Simulation summary

Compound	Case	Method	Remark	Result
[Mo(H$_2$O)$_6$]³⁺(aq) + C$_6$H$_4$O$_2$²⁻(aq) ⇌ [Mo(C$_6$H$_4$O$_2$)(H$_2$O)$_4$]⁺(aq) + 2 H$_2$O	ligand, in any protonation state: catecholate	PBE0-D3(BJ)/SMD//B3LYP-D4 with 12 explicit outer waters	the same calculation in ωB97M-V/SMD missed its lab check; the method's mean absolute error on like measurements is 3.3 log units	log10 K$_{assoc}$ at T = 25 °C 23.3
reaction [Al(H$_2$O)$_6$]³⁺ + C$_2$H$_4$NO$_2$⁻ ⇌ [Al(C$_2$H$_4$NO$_2$)(H$_2$O)$_4$]²⁺ + 2 H$_2$O in aqueous solution	ligand, in any protonation state: glycinate	r2SCAN-D4/SMD//B3LYP-D4 with no outer waters	the same calculation in ωB97M-V/SMD missed its lab check; the method's mean absolute error on like measurements is 10.1 log units	log10 K$_{assoc}$ at T = 25 °C 19.1
uptake of C$_6$H$_4$O$_2$²⁻ by [Ru(C$_6$H$_4$O$_2$)$_2$(H$_2$O)$_2$]⁻ in aqueous solution, yielding [Ru(C$_6$H$_4$O$_2$)$_3$]³⁻ + 2 H$_2$O	ligand, in any protonation state: catecholate	r2SCAN-D4/SMD//B3LYP-D4 with 12 explicit outer waters	the same calculation in ωB97M-V/SMD missed its lab check; the method's mean absolute error on like measurements is 2.9 log units	log10 K$_{assoc}$ at T = 25 °C 5.0
reaction [Ce(H$_2$O)$_8$]³⁺ + C$_3$H$_6$NO$_2$⁻ ⇌ [Ce(C$_3$H$_6$NO$_2$)(H$_2$O)$_6$]²⁺ + 2 H$_2$O in aqueous solution	ligand, in any protonation state: β-alaninate	ωB97M-V/C-PCM//B3LYP-D4 with no outer waters	the same calculation in ωB97M-V/SMD missed its lab check	log10 K$_{assoc}$ at T = 25 °C 18.2
reaction [Ce(H$_2$O)$_8$]³⁺ + C$_3$H$_6$NO$_2$⁻ ⇌ [Ce(C$_3$H$_6$NO$_2$)(H$_2$O)$_7$]²⁺ + H$_2$O in aqueous solution	ligand, in any protonation state: L-alaninate	PBE0-D3(BJ)/SMD//B3LYP-D4 with 12 explicit outer waters	the same calculation in ωB97M-V/SMD missed its lab check; the method's mean absolute error on like measurements is 3.3 log units	log10 K$_{assoc}$ at T = 25 °C 1.8
the aqueous equilibrium [Pb(C6H4O2)(H2O)2] + C6H4O2²⁻ ⇌ [Pb(C6H4O2)2]²⁻ + 2 H2O	ligand, in any protonation state: catecholate	r2SCAN-D4/SMD//B3LYP-D4 with no outer waters	the same calculation in ωB97M-V/SMD missed its lab check; the method's mean absolute error on like measurements is 10.1 log units	log10 K$_{assoc}$ at T = 25 °C 14.8
aqueous binding of C$_2$O$_4$²⁻ to [Ge(H$_2$O)$_4$]²⁺ yielding [Ge(C$_2$O$_4$)(H$_2$O)] + 3 H$_2$O	ligand, in any protonation state: oxalate	PBE0-D3(BJ)/SMD//B3LYP-D4 with no outer waters	the same calculation in ωB97M-V/SMD missed its lab check; the method's mean absolute error on like measurements is 10.0 log units	log10 K$_{assoc}$ at T = 25 °C 28.0
complex-formation equilibrium Bi(C$_2$O$_4$)(H$_2$O)$_6$⁺ + C$_2$O$_4$²⁻ = Bi(C$_2$O$_4$)$_2$(H$_2$O)$_4$⁻ + 2 H$_2$O in aqueous medium	ligand, in any protonation state: oxalate	ωB97M-V/SMD//B3LYP-D4 with 12 explicit outer waters	this method missed its lab check; the method's mean absolute error on like measurements is 2.5 log units	log10 K$_{assoc}$ at T = 25 °C 5.3; Δ$_r$G° at 25 °C -30.1 kJ mol⁻¹